1. Hf8N5 [P-4m2]: DFT (r2SCAN) density 13.45 g/cm³, energy above competing phases 74 meV/atom, cohesive energy 7.30 eV/atom, states at Fermi level 0.43 per eV per atom
2. Hf6C5 [C2/m]: DFT (r2SCAN) density 12.51 g/cm³, energy above competing phases -14 meV/atom, cohesive energy 7.97 eV/atom, states at Fermi level 0.21 per eV per atom
3. BaSi4O9 [P-6c2]: DFT (r2SCAN) density 3.80 g/cm³, energy above competing phases 10 meV/atom, cohesive energy 6.38 eV/atom
4. Y2TaPd9 [P4/mmm]: DFT (r2SCAN) density 11.07 g/cm³, energy above competing phases -6 meV/atom, cohesive energy 5.19 eV/atom, states at Fermi level 0.13 per eV per atom
5. Zr4N3 [C2/m]: DFT (r2SCAN) density 6.97 g/cm³, energy above competing phases 1 meV/atom, cohesive energy 7.01 eV/atom, states at Fermi level 0.36 per eV per atom
6. Cr2O3 [R-3c]: DFT (r2SCAN) density 5.24 g/cm³, energy above competing phases -169 meV/atom, cohesive energy 5.52 eV/atom [expt.: density = 5.22 g/cm³ (eskolaite), cohesive energy = 5.5294 eV per atom (hexagonal, 0 K)]
7. Ti3ZnB4 [P-6m2]: DFT (r2SCAN) density 4.91 g/cm³, energy above competing phases 66 meV/atom, cohesive energy 5.88 eV/atom, states at Fermi level 0.29 per eV per atom
8. tausonite (SrTiO3): DFT (r2SCAN) density 5.11 g/cm³, energy above competing phases -46 meV/atom, cohesive energy 6.45 eV/atom [expt.: density = 5.13 g/cm³ (specific gravity)]
9. Ti5NbC3 [C2/m]: DFT (r2SCAN) density 5.10 g/cm³, energy above competing phases 42 meV/atom, cohesive energy 6.57 eV/atom, states at Fermi level 0.56 per eV per atom
10. In2AlN3 [Cmc21]: r²SCAN+rVV10 density 6.09 g/cm³, energy above competing phases 41 meV/atom, cohesive energy 4.52 eV/atom
11. Y6Cu2In [Immm]: DFT (r2SCAN) density 5.35 g/cm³, energy above competing phases 11 meV/atom, cohesive energy 4.15 eV/atom, states at Fermi level 0.75 per eV per atom
12. La4Ni2InB6 [R-3m]: DFT (r2SCAN) density 6.86 g/cm³, energy above competing phases 21 meV/atom, cohesive energy 5.49 eV/atom, states at Fermi level 0.31 per eV per atom
13. Ca2Sn3O8 [C2/m]: DFT (r2SCAN) density 5.20 g/cm³, energy above competing phases 17 meV/atom, cohesive energy 5.16 eV/atom
14. Pb2TeSe [R-3m]: r²SCAN+rVV10 density 8.20 g/cm³, energy above competing phases 8 meV/atom, cohesive energy 3.42 eV/atom
15. Cs2MgSn [Cmcm]: DFT (r2SCAN) density 3.53 g/cm³, energy above competing phases -27 meV/atom, cohesive energy 1.83 eV/atom
16. Ga8BiAs7 [F-43m]: DFT (r2SCAN) density 5.63 g/cm³, energy above competing phases 37 meV/atom, cohesive energy 3.18 eV/atom